## WSe2 multilayer of 6 layers in the AbA BcB CaC BcB CaC BcB stacking order, stacking sequence read from the bottom up, capital letters denote anions
rev-vdW-DF2 with spin-orbit coupling results
remark: not checked against measurements
atom-averaged electrostatic potential of layer 2 minus that of layer 1 (counting from the bottom): -42.5 mV
atom-averaged electrostatic potential of layer 3 minus that of layer 2 (counting from the bottom): -50.9 mV
atom-averaged electrostatic potential of layer 4 minus that of layer 3 (counting from the bottom): 49.3 mV
atom-averaged electrostatic potential of layer 5 minus that of layer 4 (counting from the bottom): -49.5 mV
atom-averaged electrostatic potential of layer 6 minus that of layer 5 (counting from the bottom): 40.4 mV

## 4-layer stack of GaSe in AbbA CaaC AccA CbbC stacking, stacking sequence read from the bottom up, capital letters denote anions
DFT-LDA results
remark: not checked against measurements
atom-averaged electrostatic potential of layer 2 minus that of layer 1 (counting from the bottom): 42.2 mV
atom-averaged electrostatic potential of layer 3 minus that of layer 2 (counting from the bottom): 0.0 mV
atom-averaged electrostatic potential of layer 4 minus that of layer 3 (counting from the bottom): -42.2 mV